Calculations on the band of the bend of CH bonded to two C and Ru (the 5th highest in wavenumber of 7 such; one mode per cell) at the reacting site after the step Ru(chd)(CO)3 → Ru(chd)(CO)2* + CO (chd = 1,3-cyclohexadiene) on β-Si3N4(0001) with NH2 and NH coverages of 6.0 and 6.0 nm⁻² (1.5 nm² cell) with rev-vdW-DF2 (remark: not checked against measurements; the product may have lower forms) yield an IR intensity per cell with the field normal to the surface of 0.3 km/mol.
With DD-PBE0 on HSE06 geometries, we obtain for tin at the hafnium position complexed with tungsten at the hafnium position in monoclinic HfO2 (charge +1, spin 1/2, about C1 symmetry, nucleus: Hf with 7 O at 2.03 to 2.23 Å, 3.43 Å from the atom with the most spin) (remark: hardly checked against measurements for such a metal; the isotropic part lacks core polarization) an isotropic component of the ¹⁷⁷Hf hyperfine tensor of 26.4 MHz and a ¹⁷⁷Hf anisotropic hyperfine parameter b (A∥ = a + 2b) of 0.99 MHz.
With HSE06-D3(BJ) on r2SCAN+rVV10 geometries, we obtain for one S atom on free-standing graphene with a 21.8° tilt boundary of pentagons and heptagons (remark: r2SCAN+rVV10 missed the one such barrier measured; bonds of the sheet break open; partly strain, at r2SCAN+rVV10's lattice constant) an ETS for permeation (relative to the free atom) of 4.48 eV and a saddle-point energy for passage through the sheet, relative to the pristine-sheet adatom of 5.01 eV.
Calculations on the band of the bend of OH bonded to Ga and In (the higher in wavenumber of 2 such; one mode per cell) at the reacting site before the step O-H* + O-SiMe2(NMe2)* → (O)2SiMe2* + HNMe2 (earlier: SiMe2(NMe2)2 binds at O-H and loses NMe2 as HNMe2) on amorphous InGaZnO4 with 6.9 OH per nm² (1.2 nm² cell) with DFT (PBEsol) (remark: not checked against measurements; one small patch, and a learned potential made the glass) yield an IR intensity per cell with the field normal to the surface of 6.0 km/mol.
With r2SCAN meta-GGA, we obtain for fluorine at the oxygen position complexed with lanthanum at the zirconium position in ZrSiO4 (#141) (charge 0) (remark: such values missed their lab check) an initial-state O 1s core-level binding energy shift relative to the pristine crystal for an atom 2.3 Å from the defect center of -0.16 eV, an initial-state O 1s core-level shift (CLS) in binding energy vs. pristine bulk, mean over 2 atoms 2.5 Å from the defect centre of -0.33 eV, an initial-state O 1s core-level shift (CLS) in binding energy vs. pristine bulk, mean over 2 atoms 2.6 Å from the defect centre of -0.46 eV, an initial-state O 1s core-level shift (CLS) in binding energy vs. pristine bulk, mean over 2 atoms 3.3 Å from the defect centre of 0.20 eV, an initial-state O 1s core-level binding-energy shift relative to the perfect crystal (single atom 3.4 Å from the defect center, lower value of the 2 inequivalent sites at that distance) of -0.38 eV and an initial-state ΔEB(O 1s) w.r.t. perfect crystal (one atom at r = 3.4 Å from defect center, higher-valued of 2 site types at this r) of -0.32 eV.
Calculations on the reaction Rh(MeCp)(chd)* + H* → Rh(chd)* + MeCpH* on Rh(211) (MeCpH: 1-methylcyclopentadiene, chd: 1,3-cyclohexadiene) with harmonic transition-state theory on r2SCAN+rVV10//rev-vdW-DF2 (remark: the same calculation in rev-vdW-DF2 missed its lab check on barriers; the saddle is only one stage's, and another may be higher; a lower path, on which other bonds change too, may exist; DFT didn't follow the whole path; the slab's lower magnetic state isn't used) yield a log10(k_rev/s⁻¹) at 300 °C, per site at unit coverages of -11.0.
With r2SCAN+rVV10, we obtain for Pca2₁ Hf0.5Zr0.5O2 with 12.5% Ce on the cation sites (clamped to the polar phase's (001) plane at +2% biaxial strain, in its own lowest orientation, one quasi-random Hf14Zr14Ce4O64 cell) (remark: not checked against measurements) a shortest pseudocubic lattice parameter of 5.033 angstrom, an intermediate pseudo-cubic cell parameter of 5.195 angstrom and a longest edge of the pseudocubic cell of 5.394 angstrom.
Calculations on manganese at the nitrogen position in Ti2CN (#141) (an ordered alloy) with optB86b-vdW on r2SCAN geometries (remark: not checked against measurements) yield an E_sol(Mn) vs. bulk Mn and N2 of 7.38 eV.
With r2SCAN on HSE06 geometries, we obtain for gallium on the arsenic site complexed with gallium on the arsenic site in GaAs (charge 0, spin 1, about Cs symmetry, nucleus: As with 4 Ga at 2.45 to 2.47 Å, 3.91 Å from the atom with the most spin) (remark: the ground state is unsure) an eQV_zz/h at the ⁷⁵As nucleus of 17.7 MHz and a net spin within the atom's Voronoi cell of 0.114 electrons.
Calculations on a Cl atom (in BCl; bonded to B) of the adsorbed product of the step O-H* + O-BCl2* → (O)2BCl* + HCl (earlier: BCl3 binds at O-H and loses Cl as HCl) on hydroxylated α-Al2O3(0001) termination with 15.3 μ-OH/nm² (coverage 0.73 per nm²) with HSE06 ΔSCF on r2SCAN+rVV10 geometries (remark: not checked against measurements; the product may have lower forms) yield a Cl 2p3/2 binding energy shift relative to Cl bonded to B in gas-phase BCl3 of -4.41 eV.
Calculations on a C atom (in C9H21O3Ti; bonded to H, O and 2 C; C-O 1.45 Å, C-C 1.51 to 1.52 Å; one of 2 alike) of the adsorbed product of the step Ti(OiPr)4 → Ti(OiPr)3* + OiPr* on pristine (101) facet of anatase TiO2 (coverage 0.86 per nm²) with r2SCAN ΔSCF on r2SCAN+rVV10 geometries (remark: its lab check passed, but had no case like this; the product may have lower forms) yield a C 1s core ionization energy (relative to the vacuum level of the surface with no adsorbate, calibrated using one experimental peak) of 291.95 eV.
Calculations on the first TS of Si-Ge cleavage (SiGe cluster model Si(OH)3-Ge(SiH3)3, etching species F⁻, aqueous) (3 further explicit waters, etchant at 1 mol/L, associative path; at this point: Si-F forms) with ωB97M-V/SMD//B3LYP-D4 yield a Wiberg bond index of the Si–Ge bond to the leaving group of 0.83, a partial charge on the central Si from IAO population analysis of 1.62 e, a leaving-germanium IAO charge of -0.38 e and a WBI of the forming Si–F bond of 0.20.
Calculations on solid In2(C8H18As)2(Et)4 (C8H18As has SMILES CC(C)(C)[As-]C(C)(C)C) (molecular crystal, space group P2/c, 2 formula units per primitive cell) with PBE0-D4//rev-vdW-DF2 (remark: the same calculation in rev-vdW-DF2 missed its lab check on differences between like compounds; melting and decomposition are ignored; this method overstates metal-organics' vapor pressures, on average over tenfold) yield a decadic logarithm of the saturation pressure p_sat in Pa at 25 °C of -3.2, a decadic logarithm of the saturation pressure p_sat in Pa at 150 °C of 3.2, a decadic logarithm of the saturation pressure p_sat in Pa at 200 °C of 4.8, a decadic logarithm of the saturation pressure p_sat in Pa at 250 °C of 6.1 and a temperature giving 1 Torr saturation vapor pressure over the solid of 394 K.
With rev-vdW-DF2, we obtain for the band of the Si-O stretch of OH bonded to Si (mixed with the Si-O stretch of O bonded to Hf and Si; one mode per cell) at the reacting site before the step O-H* + (O)2HfCl2* → (O)3HfCl* + HCl (earlier: HfCl4 binds at O-H and loses Cl as HCl, then the grafted group loses Cl as HCl to another O-H) on SiO2 (amorphous, surface OH: 4.1 nm⁻²) (1.5 nm² cell) (remark: such values missed their lab check in r2SCAN+rVV10; one small patch, and a learned potential made the glass) a band position (harmonic approximation) of 976 1/cm.
Calculations on the Si-Si bond-breaking attack of HF2⁻(aq) on the SiF3-Si(OH)3 cluster model of silicon (3 further explicit waters, etchant at 1 mol/L, associative path) with PBE0-D3(BJ)/SMD//B3LYP-D4 (remark: this method missed its lab check) yield a G_rel of the 4th TS (2 hydrogen transfers, 25 °C, zero at separated reactants) of 33.7 kJ mol⁻¹ and a Gibbs free energy of the product complex relative to the separated reactants at 25 °C of -158.9 kJ mol⁻¹.
With r2SCAN+rVV10, we obtain for a ferroelectric Pca2_1 Hf0.5Zr0.5O2(001) film sandwiched between Ti-terminated TiN(111) electrodes under short-circuit conditions (8 cation planes thick, ordered alloy, rock-salt TiN strained to fit the film, abrupt single-domain model, polarization counted from cubic fluorite, with Pt in place of the metal of the electrode's first plane at its top interface, polarized away from the top interface) (remark: not checked against measurements; an electrode reconstructed; the film became distorted at an interface) an out-of-plane electric field in the film (negative when opposite to the polarization) of -11.7 MV/cm.